{"formula": "B1 beryllia", "xc": "hybrid DFT (HSE06)", "magnetic moment per atom [μB per atom]": 0.00}